| compound | system | method | remark | result |
|---|---|---|---|---|
| the reaction TiBr4* + AlI2* → AlBrI2* + TiBr3* on Al-terminated γ-TiAl(110) | - | harmonic transition-state theory on rev-vdW-DF2 | this method missed its lab check on barriers; further bonds break past the saddle | log10 of the forward rate constant in s⁻¹ (200 °C, per site at unit coverages) 9.8; log10 of the forward rate constant in s⁻¹ (300 °C, per site at unit coverages) 10.3; log10 of the forward rate constant in s⁻¹ (400 °C, per site at unit coverages) 10.7; log10 of the backward rate constant in s⁻¹ (300 °C, per site at unit coverages) 11.9 |
| corundum-type Ga2O3 | Ta_Ga defect, charge state +2, free-carrier scattering neglected, defect concentration 1 × 10²⁰ cm⁻³ | r2SCAN + T-matrix and Boltzmann transport | this method missed its lab check on dopants that give free carriers; the defect's scattering is probably a little low | mean phonon-defect scattering rate (1.5 THz) 2.5 ns⁻¹; mean phonon-defect scattering rate (2 THz) 14 ns⁻¹; mean phonon-defect scattering rate (3 THz) 190 ns⁻¹; mean phonon-defect scattering rate (4 THz) 110 ns⁻¹; mean phonon-defect scattering rate (6 THz) 97 ns⁻¹; mean phonon-defect scattering rate (8 THz) 150 ns⁻¹ |
| hydroxylated (101) surface of α-cristobalite SiO2, 4.9 OH nm⁻², all single silanols | reaction O-SiCl3* + H2O + H2O → O-SiCl2(OH)* + HCl + H2O (co-reactant's ligand exchange; following O-H* + SiCl4 → O-SiCl3* + HCl; the grafted Si is bonded to one O of the surface), 1.63 nm² surface cell | RPBE//r2SCAN+rVV10 | r2SCAN+rVV10 missed its lab check on barriers; a higher saddle may lie on the way | activation barrier (from the adsorbed state) 0.84 eV; transition-state energy (relative to the separated reactants) 0.14 eV; reverse barrier (from an intermediate) 0.72 eV; overall barrier (largest rise from any state to a later one, desorption included) 0.84 eV |
| layered hexagonal (held flat) AlN with Be on 12.5% of the cation sites and Si on 12.5% of the cation sites | stress-free, one quasi-random Al36Be6Si6N48 cell | r2SCAN+rVV10 | - | volume per cation site 18.68 Å³; c/a ratio 1.288 |
| one O atom filling a monovacancy 3.0 Å beneath the Ru(10-10) surface | O shifts off the site during geometry optimization | RPBE on rescaled rev-vdW-DF2 geometries | the same calculation in rev-vdW-DF2 missed its lab check on pure metals | substitution energy (O taken from gaseous H2O minus H2, Ru returned to solid Ru) 3.98 eV; segregation energy (from the like site 4.6 Å deep, negative if this site is favored) -0.02 eV |
| amorphous In-Ga-Zn oxide (In:Ga:Zn = 1:3:6) | O atom (bonded to 2 Ga and 1 Zn; 3.43 Å from the defect) at an O vacancy holding one H (charge +1; as H on metal; the missing O was bonded to 1 Ga and 3 Zn; nearest metals Zn at 1.7 Å, Zn at 1.9 Å, Zn at 2.2 Å, Ga at 2.9 Å and Zn at 2.9 Å) | LAK on r2SCAN geometries | such values missed their lab check; a learned potential made the glass | quadrupole coupling C_Q of ¹⁷O 4.17 MHz |
| amorphous oxide of In and Ga in the atomic ratio 1:5 | Ga atom (neighbours O at 1.81, 1.85 and 1.88 Å; nearest metal Ga at 2.99 Å; 1.68 Å from the defect) with the most spin in its sphere at an O vacancy (charge +1; the missing O was bonded to 1 In and 2 Ga; nearest metals Ga at 1.6 Å, Ga at 1.7 Å, In at 2.6 Å, Ga at 3.3 Å and In at 3.7 Å) | HSE06 on r2SCAN geometries | not checked against measurements; a learned potential made the glass; this method's Ga and In couplings were 30 to 70% too small in two measured radicals; the isotropic part lacks core polarization; this form is never the stable one in HSE06 | isotropic ⁶⁹Ga hyperfine coupling 1859 MHz; principal ⁶⁹Ga hyperfine value (smallest in size) 1787 MHz; principal ⁶⁹Ga hyperfine value (middle in size) 1788 MHz; principal ⁶⁹Ga hyperfine value (largest in size) 2002 MHz |
| gaseous Ta(OMe)2 | name: dimethoxotantalum | binary-encounter-Bethe (BEB) theory on Hartree-Fock orbitals with an ωB97M-V threshold | not checked against measurements; Hartree-Fock's electronic state may differ from DFT's; a ground state's spin is unsure | peak total electron-impact ionization cross section 13.8 Å²; electron energy at the peak of the ionization cross section 74 eV |
| amorphous phase of In-Ga-Zn-O with 3:1:1 cation stoichiometry | O atom (bonded to 2 In and 2 Zn; 3.40 Å from the defect) at interstitial H (charge +1; as a hydroxyl; nearest metals Zn at 2.4 Å, Zn at 2.4 Å, In at 2.6 Å, Zn at 2.8 Å and Zn at 2.9 Å) | HSE06 on r2SCAN geometries | such values missed their lab check; a learned potential made the glass | quadrupole coupling C_Q of ¹⁷O 5.09 MHz |
| gas-phase reaction Ru(tmm)(CO)2 + Si(OH)(CH3)(OSiH3)2 → RuH(OSi(CH3)(OSiH3)2)(tmm)(CO)2 | second reactant: a molecular model of a silanol beside a methyl; surface modeled: a low-k organosilicate; tmm: trimethylenemethane | r2SCAN-D4//ωB97X-D3(BJ) | not checked against measurements; the pair has a much lower bound form, so the molecule may stay on the site instead; a species has a lower, rearranged form; a species is a high-lying triplet, not what would really form | reaction enthalpy at 298 K 119.9 kJ/mol |
| C54-Si2Ti | Li_Ti defect | RPBE | not checked against measurements | relaxation volume 0.8 Å³; slope of the formation energy with tensile biaxial strain in the (001) plane 20 meV/%; slope of the formation energy with tensile strain under uniaxial stress along [100] 27 meV/% |
| clean monoclinic ZrO2(-111) substrate after ClF3 adsorption | coverage 0.75 × 10¹⁴ cm⁻², molecular state | r2SCAN+rVV10 | at best metastable, as a reacted form is lower in r2SCAN+rVV10 | net Bader charge on the adsorbate -0.42 e; vacuum level shift on adsorption 0.62 eV |